Calculated properties

Cd2HgAu(301) surface (I4/mmm) by DFT (r2SCAN) → surface energy 0.5 J m-2
Mn3Co3Ge2P (P-62m) by DFT (r2SCAN) → cell volume per atom 12 A^3/atom
Ti2SiC MAX phase by DFT (r2SCAN) → ω_ln 27.4 meV, r2SCAN London penetration depth λ_L in the clean limit 49 nm, r2SCAN superconducting coherence length in the clean limit 2085 nm, r2SCAN product λ⟨ω²⟩ of EPC constant and mean square phonon frequency 512 meV²
SnGa4Zn6Rb4Sb12 (I-43m) by hybrid DFT (HSE06) → theoretical minimum direct band gap 1.32 eV
Ti8C6N (Fm-3m) by DFT (r2SCAN) → cell volume per atom 11 A^3/atom
Y3Ca2N4 (R-3m) by DFT (r2SCAN) → ΔH_f -1.6 eV/atom
TiSCl (Pmmn), wavelength: 633, thickness: 10 by DFT (r2SCAN) → minimum plasma energy over polarizations 0.56 eV, E_p,mid/E_p,max of the three principal plasma energies 0.62, optical transmission window width above the lowest-energy plasmon 0.00 eV, optical reflectance for 633 nm light 19 %, LSPR quality factor −ε′/ε″ (λ = 633 nm) 0.00, perceptual lightness L* 55
GaGe2SbTe6 (P312) by r2SCAN+rVV10 → net spin moment 0.0 μB per atom
AlGe2Si2As(01-12) surface (P3m1) by DFT (r2SCAN) (remark: may be polar) → surface energy 1.3 J m-2
WSrON2 (Amm2) by rev-vdW-DF2 → ΔH_f -1.5 eV/atom
Cu2BaO4 (Pnma), temperature: 300 by Boltzmann equation in r2SCAN+U → mean phonon Γ/ω (r2SCAN+U, 300 K) 1.8 %, relative contribution of phonon coherences to the lattice thermal conductivity at 300 K (BTE, r2SCAN+U) 7.14 %
La2Si2O7 (P21/c), temperature: 300 by Boltzmann equation in PET-MAD, on a structure that the potential relaxed and DFT didn't → isotropic average of the lattice thermal conductivity κ_l at 300 K from MLP-based BTE calculations 1.13 W m-1 K-1, maximum directional lattice thermal conductivity κ_lat at T = 300 K (BTE with MLIP force constants) 1.41 W m-1 K-1, lowest directional lattice thermal conductivity at 300 K from the Boltzmann transport equation with a machine-learning interatomic potential 0.93 W m-1 K-1, κ_L,max/κ_L,min at 300 K (MLIP, BTE) 1.52, mean lattice contribution to the thermal conductivity at 300 K with all elements monoisotopic (Boltzmann equation, machine-learnt potential) 1.14 W m-1 K-1, average fractional linewidth Γ/ω at T = 300 K from the phonon BTE with an ML potential 4.08 %